Computed values

compound; space group; case; method; result
orthorhombic HfGeO4; #65; (010) in-plane biaxial strain of -2.4%, no out-of-plane cell relaxation; MACE-MPA-0 (machine-learned potential); "energy difference ΔE with respect to the unstrained lattice 25.20 meV atom⁻¹; direction-averaged in-plane stress σip (positive for tension) -15.96 GPa"
cubic NbAl12; #204; -; revTPSS; average volume per atom 17 Å3/atom